Simulation summary

| Crystal | Space group | Theory | States at the Fermi level per eV per atom of its element (Ni 3d) | States at the Fermi level per eV per atom of its element (Pt 5d) | States at the Fermi level per eV per atom of its element (Cu 3d) |
|---|---|---|---|---|---|
| NiPt3Cu2 | P4/mmm, No. 123 | r2SCAN meta-GGA | 1.06 | 0.59 | 0.29 |